First-principles data

Within GGA-PBEsol, In substituting for Pd (site 1 of 2) in Pd3Ni4Ge4Si (space group Fmm2) (1 in 6) is found to have a substitution energy of 1.34 eV. Within GGA-PBE, the (11-20) surface of Ba2PtAuAs2 (space group P-6m2) (8.9 Å film) is found to have a surface energy per unit area of 0.65 J m⁻².